Calculated properties

With rev-vdW-DF2, we obtain for interstitial H in the Ru(10-11) subsurface (H areal density 1.5 nm⁻², energetically preferred site between 2.15 and 4.3 Å deep) a H vib. freq. (fixed host, min. of 3 modes) of 825 cm^-1, a middle of three vibrational eigenfrequencies with only the H atom free to move of 938 cm^-1 and a H vibrational frequency (highest of three modes, frozen lattice) of 966 cm^-1.

With rev-vdW-DF2, we obtain for the TS for inward diffusion of H at Si-terminated TaSi2(10-12) (the weakest-bound atom of a 9.8 H atoms/nm² adlayer (10 per cell), others kept on the surface, between its most stable site within 2.15 Å below the surface and that 2.15–4.3 Å deep) (remark: the saddle leads to a state with another adatom moved) a lower transverse-mode frequency of hydrogen in the rigid-lattice approximation of 958 cm^-1 and a larger of the two hydrogen normal-mode frequencies transverse to the reaction path with the host immobilized of 1579 cm^-1.

Calculations on a single H atom inserted into amorphous Ru37Ta37N26 (in one cell, at the most stable site, with nearby atoms Ru 1.68, Ta 2.01, Ta 2.10 Å away) with r²SCAN (remark: a learned potential made the glass) yield an ω_min of the three H vibrational modes in the frozen-host approximation of 779 cm^-1, a rigid-host ν_vib(H) for the middle of the three modes of 1090 cm^-1 and a H vibrational frequency (frozen host, highest of three modes) of 1763 cm^-1.